Calculated properties

At the MACE-MPA-0+D3(BJ) (machine-learned potential) level, NaLiY2S4 in P1 (P1 order) shows a B0 of 57 GPa.
According to PW91, AgNiAsBr in R3m (at 4.5 GPa) has an atomic volume of 19.1 Å³ per atom.